Calculated properties

When Hf1 S4 V1 in P2/m, no. 10 is calculated with r²SCAN+rVV10, the exfoliation energy without dispersion correction is 4.6 meV/Å².